{"formula": "Mo", "sg": "Im-3m", "case": "(001) surface, 7.9 Å film", "xc": "WC", "DOS near EF (about ±0.2 eV) [states/eV per atom]": 1.420}